Simulation summary

1. (C4H4N2)(C2I2) [P-1], (-111)-oriented surface: r2SCAN+rVV10 surface energy 0.2 J m-2
2. Lu3AlO6 [R-3], (0001) surface: DFT-PBEsol surface energy 1.6 J m-2